compound & symmetry & experiment & functional & remark & formation energy from the elements [eV atom⁻¹] \\
\hline
chalcopyrite InAgTe$_2$ & - & formation enthalpy -123 kJ/mol, or -0.3187 eV/atom & PBEsol & - & -0.22 \\
KHgCl3 & Pm-3m & KHgCl3 (phase not stated): formation enthalpy -671.1 kJ/mol & optB88-vdW & - & -1.45 \\
MgCd3S2Se2 & Amm2 & - & revPBE & doubtful: it includes the strain energy of another functional's geometry & -0.77 \\
Hf2ZrTiO8 & Amm2 & - & SevenNet-l3i5 (machine-learned potential) & - & -3.28 \\
In$_2$SeS & P$\bar{6}$m2 & - & PBE+D3(BJ) & - & -0.52 \\
V3Sb2Se3 & P-62m & - & SevenNet-0 (machine-learned potential) & - & -0.13 \\
AlZnLa$_6$C$_2$ & P4/mmm & - & PBEsol & - & -0.10 \\
Co$_3$Mn$_3$AsP$_2$ & P$\bar{6}$ & - & PBEsol & - & -0.56 \\